We ran r2SCAN on HSE06 geometries on an As_Ga-Sn_Ga pair in zinc blende gallium(III) arsenide [F-43m] (charge 0, spin 1/2, about Cs symmetry, nucleus: As with 2 Ga at 2.45 Å and 1 Sn at 2.57 Å, 3.24 Å from the atom with the most spin) and found that its eQV_zz/h at the ⁷⁵As nucleus is 93.2 MHz and its Voronoi atomic spin population ρ is 0.025 electrons.